First-principles data

Formula  System  Functional  Remark  C 1s chemical shift referenced to C attached to 2 H, C and Al in triethylaluminum (TEA) vapor [eV]
α-quartz SiO2(0001) with 9.7 geminal silanols per nm²  C atom (bonded to 2 H, C and Al; one of 3 alike) of intact adsorbed AlEt3, coverage 0.70 per nm²  HSE06 ΔSCF on r2SCAN+rVV10 geometries  not checked against measurements  -0.98